First-principles data

Experiment gives Mg2TiO4 (Fd-3m) a formation enthalpy of -2164 kJ/mol, or -3.2041 eV/atom (298 K). We ran r2SCAN on inverse spinel Mg2TiO4 (Imma) and found that its energy of formation is -3.14 eV/atom. When BeGa2Se4 (I-4) is calculated with r2SCAN, the volume is 22.4 Å³/atom.